Calculated properties

r2SCAN+rVV10 run on bilayer of GaSe-type In2SSe (S-In-In-Se from the bottom) in AbbA BaaB stacking, anion positions in capital letters, lowest atomic plane first finished: interlayer distance between facing atomic planes = 3.109 angstrom, ω_shear (rigid layers) = 13.1 cm-1, LB mode frequency (rigid-layer approximation) = 25.3 cm-1